Within r2SCAN+rVV10, a neutral In atom on Al's site in clean AlN(0001)-(2×2) surface with Al adatoms (slab area 1.00 nm² per cell) (remark: this method missed its lab check) is found to have a segregation energy from the fifth atomic layer to an adatom's place (negative if favourable) of -3.86 eV, a segregation energy from the fifth atomic layer to the top atomic layer (a site that bears an adatom) (negative if favourable) of -1.92 eV, a segregation energy from the fifth atomic layer to the top atomic layer (a threefold site) (negative if favourable) of -1.91 eV and a segregation energy from the fifth atomic layer to the third atomic layer (negative if favourable) of -0.07 eV. A neutral P atom on As's site in (2×2) reconstruction of clean GaAs(111)B (periodic surface cell, 1.66 nm²) was studied in rev-vdW-DF2//r2SCAN+rVV10 (remark: r2SCAN+rVV10 missed its lab check), where its segregation energy from the fifth atomic layer to an adatom's place (negative if favourable) equals 0.33 eV, its segregation energy from the fifth atomic layer to the top atomic layer (a site that bears an adatom) (negative if favourable) equals 0.05 eV, its segregation energy from the fifth atomic layer to the top atomic layer (a threefold site) (negative if favourable) equals 0.20 eV and its segregation energy from the fifth to the third atomic layer (negative if favorable) equals -0.07 eV.